{"compound": "zirconium beryllium boride (Zr4BeB7)", "space_group": "P-6m2, No. 187", "system": "spin-orbit: if heavy", "method": "r2SCAN meta-GGA", "minimum over directions of the phonon-limited resistivity ρ at 300 K (r2SCAN, with SOC correction if any) [μΩ cm]": 9.05, "r2SCAN electrical resistivity anisotropy ratio (max/min, including any SOC correction)": 1.31, "ρ_ph(77 K) from Ziman's formula (r2SCAN, with any SOC correction) [μΩ cm]": 0.51, "temperature coefficient of resistivity (TCR) due to electron-phonon scattering at 300 K [% per K]": 0.505, "electron transport relaxation time τ_tr at 300 K (Drude model, r2SCAN, incl. any SOC correction) [fs]": 23.2, "bare plasma frequency from the r2SCAN functional, after any correction for spin-orbit effects [eV]": 4.63}
{"compound": "Li1 N16 Si8 Ta1 W3", "space_group": "R3m, No. 160", "method": "HSE06 hybrid DFT", "theoretical electronic band gap E_g with SOC included [eV]": 2.40}
{"compound": "intermetallic Cs2AlBi2", "space_group": "Pnma, No. 62", "method": "r2SCAN+rVV10", "bulk modulus B [GPa]": 15}
{"compound": "zinc beryllium telluride (ZnBeTe2)", "space_group": "P-4m2, No. 115", "method": "r2SCAN meta-GGA", "electronic contribution to the dielectric constant from r2SCAN": 7.35}